Computed values

Bi2Te3-type In<sub>2</sub>Te<sub>3</sub> [R-3m], Sc at the In position (Sc<sub>In</sub>), substituted fraction x = 1/14; rVV10; substitution energy -2.0 eV
rock-salt SnTe [Fm-3m], Ca at the Sn position (Ca<sub>Sn</sub>), substituted fraction x = 1/16; DFT (r2SCAN); calculated gap between filled and empty levels 0.175 eV
tantalum titanium carbide (Ta<sub>3</sub>TiC<sub>4</sub>) [R-3m], (11-20) facet, 4.7 Å slab; r2SCAN+SOC; work function 4.1 eV
Ga<sub>4</sub>SnSb<sub>2</sub>Se [I-42m], Te at the Sb position (Te<sub>Sb</sub>), substituted fraction x = 1/8; DFT-PBEsol (remark: doubtful); substitution energy 0.0 eV
delta-AuSn [P63/mmc], Na substituting for Sn, 1 in 16; DFT-PBEsol (remark: doubtful); substitution energy 0.0 eV
Cs<sub>2</sub>SnCl<sub>4</sub>I<sub>2</sub> [I4/mmm]; DFT-PBEsol; mean electron effective mass 0.38 electron masses
V<sub>4</sub>Se<sub>3</sub>S [Pm]; PET-OMat-S (machine-learned potential); formation energy -0.6 eV per atom
intermetallic PtPd<sub>3</sub>Ni<sub>4</sub> [I4/mmm]; PET-OMat-S (machine-learned potential); elastic constant C44 105.7 GPa; Poisson's ratio (Hill average) 0.331; longitudinal speed of sound in a polycrystal 4.867 km/s; transverse speed of sound in a polycrystal 2.449 km/s; elastic Debye temperature 345.8 K
CdZnSiGeAs4 [I-4], Ga substituting for Ge, 1 in 5; hybrid DFT (HSE06); calculated widest gap near the Fermi level 1.293 eV; calculated gap between filled and empty levels 0.000 eV
Sb<sub>2</sub>Te<sub>5</sub> [C2/m], sheet, 1 monolayer; optB86b-vdW; ionization potential 5.3 eV
intermetallic PdGa(001) surface [P2<sub>1</sub>3], 7.3 Å slab; DFT (r2SCAN); work function 4.5 eV
La2Ir2Ni [Immm], (100) surface, 6.4 Å film; DFT-PBEsol; work function 3.1 eV